Within r²SCAN+D3(BJ), a two-dimensional crystal of monoclinic Mo2S2SeTe (Pm) (1L nanosheet) is found to have an electron effective mass of 0.55 m_e.
trigonal BiSeBr (P3m1) was studied in TPSS, where its electron effective mass equals 0.35 m_e.
fluorite-type MgF2 (Fm-3m) was studied in HSE06, where its electron effective mass equals 0.51 m_e.
A two-dimensional crystal of orthorhombic NaH3O2 (Pbca) (1L nanosheet) was studied in optB88-vdW, where its electron effective mass equals 0.62 m_e.